Calculated properties

| compound | symmetry | method | optical reflectivity R at 450 nm [%] | optical reflectivity R at 550 nm [%] | optical reflectivity R at 633 nm [%] | optical reflectivity R at 650 nm [%] |
|---|---|---|---|---|---|---|
| Zn7Ga12Al | R-3 | r2SCAN | 85 | 85 | 84 | 84 |